compound, symmetry, system, method, result
orthorhombic Ag₂CrTe₄ (010) surface, Imma, "terminated by half a layer of Ag, with Te beneath", r²SCAN+rVV10, work function 4.97 eV
monoclinic Ba₂CoO₇Si₂ (010) surface, C2/c, "terminated by 2 Ba, with 2 O beneath, from the bulk band edges", r²SCAN+U, electron affinity -0.96 eV